First-principles data

Pb2SSe in P4/mmm
functional: DFT-PBE
remark: doubtful: it includes the strain energy of another functional's geometry
energy relative to the Amm2 phase: -42.19 meV atom⁻¹

PZT 50/50 in P4mm
functional: DFT (LDA)
remark: doubtful: it includes the strain energy of another functional's geometry
energy relative to the Amm2 phase: -10.93 meV atom⁻¹

Pb2HfTiO6 in R3m
functional: SCAN
remark: doubtful: it includes the strain energy of another functional's geometry
energy relative to the Amm2 phase: -1.86 meV atom⁻¹

B2 TaW
functional: DFT-PBEsol
remark: doubtful: it includes the strain energy of another functional's geometry
energy relative to the Amm2 phase: -26.82 meV atom⁻¹